First-principles data

CuPt-type AlInP$_2$(11$\bar{2}$0), d$_{slab}$ = 4.0 Å; PBEsol; electron affinity (EA): 3.79 eV
BaPtGe (space group P213), (001) surface, 10.3 Å film; PET-OMAD-S (machine-learned potential); surface formation energy: 0.88 J m⁻²